DFT results

We ran PBE0@PBE on GeSi2O6 (C222) and found that its computed lowest direct bandgap is 7.393 eV.

When rhombohedral In2Te2S (R3m, rhombohedral) is calculated with PBE+D3(BJ), the cell volume per atom is 27.4 Å³ per atom.